## monoclinic Ta₂MoVC₄ (tantalum molybdenum vanadium carbide) [C2/m, No. 12], (001) biaxial strain, ε = -1%
PBE results
density of states within about 0.2 eV of the Fermi energy: 0.356 states/eV per atom
ΔE vs. the undeformed cell: 4.416 meV/atom
mean in-plane normal stress in the tension-positive convention: -7.094 GPa